With HSE06 hybrid DFT, we obtain for the (001) Y3SbO7 surface in Cmcm (2 O termination above YSb, from the bulk band edges) an electron affinity of 1.8 eV. With HSE06 hybrid DFT, we obtain for the (0001) Cu3TaTe3Se surface in R3m (3 Cu termination above Se, from the bulk band edges) an electron affinity of 4.3 eV. Calculations on the (100) ordered CdTe0.75S0.25 surface in Pmm2 (Cd2TeS termination above Cd2Te2, from the bulk band edges) with HSE06 hybrid DFT yield an electron affinity of 4.3 eV. With r2SCAN+rVV10, we obtain for the (001) chalcopyrite ZnGeSb2 surface in I-42d (half a layer of Sb termination above ZnGe, from the bulk band edges) an electron affinity of 4.4 eV.